- HfSiO4 [I41/amd], interstitial Ru, in the lowest form on its migration path: DFT (r2SCAN) (remark: not checked against measurements) defect relaxation volume in charge state +1 at EF = E_VBM 9.3 Å³, relaxation volume (charge state +1, electron reservoir at the CBM) 13.3 Å³
- amorphous In-Ga-Zn oxide (In:Ga:Zn = 1:3:6), O atom (neighbours Ga at 1.86 Å (which has 4 O), Zn at 1.91 Å (4 O), Zn at 2.00 Å (4 O), Zn at 2.14 Å (5 O); 3.31 Å from the defect) at an O vacancy with one H 3.7 Å away (charge -1; as H on metal; the missing O was bonded to 1 Ga and 3 Zn; the metals nearest to the vacant site are Ga at 1.3 Å, Ga at 1.7 Å, Zn at 2.3 Å, Zn at 3.3 Å and Zn at 3.4 Å): r²SCAN ΔSCF (remark: not checked against measurements; a learned potential made the glass; metals trap two of the electrons, and in HSE06 such forms are almost never as stable as charge +1; without the cell's charged background, about 0.2 eV higher per unit of positive charge) oxygen 1s core-level binding energy minus its mean value in the film without defects 0.00 eV
- aqueous Zr–N bond cleavage by H2O2 (O–O bond intact) in the Zr(OH)3-NHZr(OH)3 cluster model of an oxidized zirconium nitride surface, 3 extra explicit H2O, [etchant] = 1 M, incoming ligand coordinates to the metal first: LC-ωPBE-D3(BJ)/SMD//B3LYP-D4 (remark: this method missed its lab check; includes the metal's uptake of water; the metal may hold too few waters; forms with a further bridge, which can be much lower, were left out) ΔG‡ of TS4 measured from the separated reactants at 25 °C (Zr–N scission and H transfer) -108.6 kJ/mol, free energy of the product complex with respect to the isolated reactants at 25 °C -215.9 kJ/mol
- amorphous Ga2O3, O atom (bonded to 3 Ga; 2.65 Å from the defect) at an O vacancy holding one H (charge -1; as H on metal; the missing O was bonded to 3 Ga; nearest metals Ga at 1.6 Å, Ga at 1.9 Å, Ga at 2.1 Å, Ga at 3.2 Å and Ga at 3.4 Å): LAK on r²SCAN geometries (remark: such values missed their lab check; a learned potential made the glass; metals trap two of the electrons) nuclear quadrupole coupling constant C_Q of ¹⁷O 4.83 MHz
- w-AlN, Ta atom occupying an Al lattice site, net magnetization 0 μB (q = +2), 1 μB (q = +1): HSE06 + one-dimensional multiphonon theory (remark: from an extrapolated curve; other routes probably dominate; such values missed their lab check badly, and real capture can be far faster) electron capture cross section by direct multiphonon emission at 300 K for the defect in charge state +2 1.2e-20 cm², electron capture cross section by direct multiphonon emission at 150 K for the defect in charge state +2 6.9e-21 cm², electron capture cross section by direct multiphonon emission at 450 K for the defect in charge state +2 3.5e-20 cm², nonradiative electron capture coefficient at 300 K, direct multiphonon emission, for a center initially in charge state +2 2.6e-13 cm³/s, apparent activation energy for thermally activated electron capture, from σn(T) near 300 K, capture at charge +2 0.05 eV
- cation-codoped polar orthorhombic Hf0.5Zr0.5O2 containing La (6.25% of cation sites) and W (3.12% of cation sites), zero stress, single Zr15Hf14La2WO64 SQS, lowest-energy unconstrained switching path found, 32 f.u. reversed: DFT (LDA) (remark: not checked against measurements) ΔEsw (switching barrier) 24.5 meV per formula unit
- β-Si3N4 [P6_3/m], Ag atom occupying a Si lattice site, charge -2, spin 1/2, about Cs symmetry, nucleus: N with 2 Si at 1.65 Å and 1 Ag at 2.05 Å, 2.05 Å from the atom with the most spin: hybrid DFT (HSE06) nitrogen-14 hyperfine interaction tensor eigenvalue closest to zero 14.8 MHz, intermediate-magnitude principal value of the ¹⁴N hyperfine tensor 15.2 MHz, largest-magnitude principal component of the nitrogen-14 hyperfine interaction 29.5 MHz, core-polarization contribution to the ¹⁴N isotropic hyperfine coupling constant -4.40 MHz
- hydrolysis of the Ga–As bond in the GaAs cluster model Ga(OH)2(H2O)-AsH2 by H2O in aqueous solution, microsolvated with 1 extra H2O, in neat H2O, hydrolysis mechanism: ωB97M-V/SMD//B3LYP-D4 (remark: this method missed its lab check; includes the metal's uptake of water; the metal may hold too few waters) electronic energy of the second transition state relative to the separated reactants (Ga-O forms and Ga-As breaks) 3.3 kJ/mol
- La-V co-doped m-HfO2 (P21/c), 3.12 cat% La and 3.12 cat% V, unstressed, disorder represented by a single Hf30LaVO64 quasirandom cell: r²SCAN+rVV10 O effective coordination number 3.3, mean bond distance of O to its bonded neighbours 2.118 Å
- alpha-Al2O3, Y atom occupying an Al lattice site adjacent to a N atom occupying an O lattice site, charge +1, atom: Al with 5 O at 1.79 to 2.05 Å and 1 N at 1.89 Å, 1.9 Å from the defect: r²SCAN ΔSCF (remark: such values missed their lab check, which had only other elements) ΔBE(Al 2p) vs. defect-free bulk 0.38 eV, Al 2p initial-state CLS vs. defect-free bulk 0.44 eV, final-state relaxation contribution to the Al 2p BE shift from the perfect-lattice value -0.06 eV
- antipolar orthorhombic (Pbca) ZrO2 with Ga on 6.25% of the cation sites and compensating vacancies on 1.56% of the O sites, clamped to the polar phase's (111) plane at +2% biaxial strain, in its own lowest orientation, one quasi-random Zr30Ga2O63 cell: DFT (PBEsol) (remark: not checked against measurements) energy relative to the polar o-phase (Pca2_1) film 12.6 meV per formula unit
- In-Ga-Zn oxide (amorphous, 2:1:3 metal atomic ratio), O atom (bonded to 1 Ga and 3 Zn; 3.02 Å from the defect) at interstitial H (charge +1; as a hydroxyl; nearest metals Zn at 2.6 Å, Ga at 2.8 Å, In at 2.8 Å, In at 2.8 Å and Ga at 2.9 Å): DFT (r2SCAN) (remark: such values missed their lab check; a learned potential made the glass; includes a lasting rearrangement of the glass) nuclear quadrupole coupling constant C_Q of ¹⁷O -1.81 MHz, EFG tensor asymmetry 0.52
- In-Ga-Zn oxide (amorphous, 5:1:6 metal atomic ratio), O atom (bonded to 1 In, 1 Ga and 2 Zn; 2.85 Å from the defect) at interstitial H (charge +1; as a hydroxyl; nearest metals Zn at 2.4 Å, Zn at 2.4 Å, In at 2.6 Å, Ga at 2.7 Å and In at 2.9 Å): LAK on r²SCAN geometries (remark: such values missed their lab check; a learned potential made the glass) nuclear quadrupole coupling constant C_Q of ¹⁷O 1.88 MHz
- vacuum-separated HfO2 (100) slab containing 8 cation planes and constructed from the tetragonal structure (space group P42/nmc), hkl in the 3.6 × 3.6 × 5.2 Å cell setting, O → 2 F substitution at a coverage of 1 per 37 Å² on each surface: PBEsol on r²SCAN+rVV10 geometries (remark: not checked against measurements; it may have no barrier to the lower form; only metastable) specific surface energy (mean of both faces, relative to the crystal and free HF and H2O at 0 K) 0.3 J/m², absolute vacuum-level difference between the two surfaces 0.00 eV
- amorphous ternary oxide containing indium and gallium in a mole ratio of 1 to 5, Ga atom (bonded to 5 O; 3.69 Å from the defect) at an O vacancy (charge +2; the missing O was bonded to 3 Ga; nearest metals Ga at 1.8 Å, Ga at 1.9 Å, Ga at 3.3 Å, Ga at 3.5 Å and Ga at 3.6 Å): HSE06 on r²SCAN geometries (remark: such values missed their lab check; a learned potential made the glass; includes a lasting rearrangement of the glass) ⁷¹Ga NMR quadrupolar coupling parameter C_Q 22.2 MHz
- (100) surface of Si0.5Ge0.5 in the 2×1 reconstruction with one F at each end of every dimer, etch step F2(g) → F (on a further Si and a further Ge) + F (on a further Si), with the surface's Si-Ge parted (the first reaction of F2 near the Si-Ge dimer bond of (*GeF)(*Si)2SiF), near the site: one Ge that starts bonded to F at 1.75, Si at 2.40, Si at 2.47 and Ge at 2.44 Å, 1.22 nm² cell: r²SCAN+rVV10 (remark: its k-points omit Γ, so the gap may be too wide; one random arrangement of the alloy) slab valence band maximum (VBM) including surface states, relative to vacuum, before reaction -7.05 eV, slab LUMO energy vs. vacuum before the reaction step -5.64 eV
- amorphous ternary oxide containing gallium and zinc in a mole ratio of 1 to 1, Zn atom (with a share of the trapped electrons; neighbours O at 1.92, 1.99 and 2.00 Å; nearest metal Zn at 2.55 Å; 1.64 Å from the defect) at an O vacancy (charge 0; the missing O was bonded to 1 Ga and 3 Zn; nearest metals Zn at 1.6 Å, Zn at 1.6 Å, Zn at 1.9 Å, Ga at 2.2 Å and Ga at 3.2 Å): DFT (r2SCAN) (remark: such values missed their lab check; a learned potential made the glass) C_Q(⁶⁷Zn) -15.2 MHz, EFG tensor asymmetry 0.35
- FeAl [Pm-3m], fully relaxed (112)[-1-11] shear deformation: DFT (r2SCAN) (remark: a lower, probably false magnetic state was set aside; run without spin, though a magnetic state lies lower at the highest stress; past the first instability in r2SCAN) deformation energy (10.5% strain in shear) 33.3 meV/atom, deformation energy (14% strain in shear) 57.3 meV/atom, deformation energy (17.5% strain in shear) 86.5 meV/atom, deformation energy (21% strain in shear) 120.1 meV/atom, deformation energy (24.5% strain in shear) 157.5 meV/atom, deformation energy (25.6% strain in shear) 169.2 meV/atom
- reaction of 5 Mo(CO)6 with 3 SiH4, both gaseous, to give solid Mo5Si3 plus 30 CO and 6 H2 in the gas phase: rev-vdW-DF2 (remark: this method missed its lab check, putting depositions too far uphill) ΔEel for the reaction 21.73 eV, ΔG_rxn (200 °C, each gas at 1 bar) 1.41 eV, ΔG_rxn (300 °C, each gas at 1 bar) -2.44 eV, ΔG_rxn (400 °C, each gas at 1 bar) -6.26 eV
- In-doped MgZnO2 (Pmc2₁), 12.5% In_Mg, 2.6×10²¹ cm⁻³, chemically ordered alloy, periodic neutral impurities, r2SCAN lattice of the undoped host, spin-orbit coupling neglected: HSE06 on r²SCAN geometries (remark: not checked against measurements; the Fermi level is uncertain) Fermi level position with respect to the conduction band edge (EF − Ec) 1.491 eV
- GaN in the flat-layer P6_3/mmc-type hexagonal structure (planarity imposed), with Zn on 16.7% and Si on 16.7% of cation sites, wz (0001) in-plane lattice, ε∥ = 0%, 1 SQS, Ga32Zn8Si8N48: HSE06 on r²SCAN+rVV10 geometries (remark: not checked against measurements) valence-band edge referenced to that of the wurtzite film, with anion-site alignment -0.09 eV, E_CBM − E_CBM(wurtzite film), aligned at the anions -0.06 eV
- amorphous ternary oxide containing indium and zinc in a mole ratio of 1 to 2, Zn atom (bonded to 4 O; 3.15 Å from the defect) at an O vacancy with one H 2.5 Å away (charge -1; as H on metal; the missing O was bonded to 1 In and 3 Zn; the metals nearest to the vacant site are In at 1.6 Å, Zn at 1.8 Å, Zn at 1.8 Å, Zn at 2.1 Å and In at 3.4 Å): LAK on r²SCAN geometries (remark: such values missed their lab check; a learned potential made the glass; it may ionize in a larger cell; metals trap two of the electrons, and in HSE06 such forms are almost never as stable as charge +1) C_Q(⁶⁷Zn) 16.4 MHz
- SiO2(101) (α-cristobalite, 4.9 single silanols/nm²), band of the symmetric C-H stretch of CH3 bonded to Si (3 modes per cell) at the reacting site before the step O-SiMe3* + MoO2Cl2 → O-MoO2Cl* + SiMe3Cl (earlier: SiMe3(NMe2) binds at O-H and loses NMe2 as HNMe2), A_cell = 1.6 nm²: DFT (PBEsol) (remark: such values missed their lab check in r2SCAN+rVV10) intensity-weighted mean harmonic frequency 2945 cm⁻¹
- Si(100)-(2×1) slab fully F-capped at the dimers, one F per dimer atom, etch step (*Si)CF3 + F(g) → *Si• + CF4(g) (F• breaking the last C-Si back bond, from the C side; once the site has reacted with 2 F2; C in place of the reacting Si atom), A = 1.18 nm² per surface cell: RPBE//r²SCAN+rVV10 (remark: not checked against measurements) adsorption energy E_ads prior to reaction, with negative values for exothermic adsorption -0.28 eV, reaction energy from the separated reactants to the separated products -3.95 eV